rVV10 gives a sheet of WMoO6 (Pm) (1 layer) (remark: doubtful) an EA of 7.6 eV.
PBE+D3(BJ) gives a (11-20)-oriented Ga4CdAs4Se surface (R3m) (film 8.2 angstroms in thickness) an ionization potential (IP) of 5.1 eV.
MACE-MPA-0+D3(BJ) (machine-learned potential) gives S substituting for I in γ-CuI (F-43m) (1 in 16) a substitution energy of 0.0 eV.
PBE+D3(BJ) predicts that a neutral Se-site vacancy in CuSe (P4/nmm) (32-atom supercell) has a mean outward displacement of first-shell atoms from the defect site of 0.124 angstrom and a largest host-atom relaxation distance of 0.131 angstrom.